r²SCAN on HSE06 geometries predicts that an Al(Si) center in zircon (ZrSiO4) (charge 0, spin 1/2, about Cs symmetry, nucleus: O with 1 Si at 1.63 Å and 2 Zr at 2.13 to 2.31 Å, 2.8 Å from the atom with the most spin, mean of 2 alike) (remark: a lower, rearranged state exists) has an electric quadrupole interaction constant eQV_zz/h of O-17 of 2.50 MHz and a spin density integrated over the atom's Voronoi cell of 0.038 electrons.
r2SCAN predicts that Zn2SnO4 (P4122) with Mo on 12.5% of the Sn sites (1.5×10²¹ cm⁻³) (periodic array of neutral dopants, at the undoped r2SCAN lattice, no spin-orbit coupling) (remark: not checked against measurements) has a doped-to-undoped conduction band velocity ratio at the filling level for one electron per dopant, corrected for supercell band folding of 0.83, a Bloch character of the unfolded conduction band at the filling level for one electron per dopant atom of 73 %, a fraction of conduction-band weight on molybdenum at the level one electron per dopant would fill to of 14 % and a projected weight of the undoped conduction band on the atom to be replaced, at the level one electron per dopant would reach of 2.7 %.
r²SCAN+rVV10 gives the reaction NH3(g) → N(surface) + 3/2 H2(g) on (010) face of orthorhombic NiSi (Pnma, b shortest), initially bare, with nitrogen adsorbed at an areal density of 7.1 atoms nm⁻² (surface area of 1.13 nm² per cell) (remark: not checked against measurements; a rebuilt layer, which a real surface needn't reach; the starting surface has a lower form) an average ΔE of reaction over the coverage range from zero to the present coverage of -0.21 eV.
PBEsol on HSE06 geometries predicts that Si(Ga)-Li(Ga) in gallium nitride (charge +1, spin 1, about C1 symmetry, nucleus: Ga with 4 N at 1.93 to 1.98 Å, 1.94 Å from the atom with the most spin) has a ⁶⁹Ga quadrupole coupling constant of -11.4 MHz and a spin density integrated over the atom's Voronoi cell of -0.001 electrons.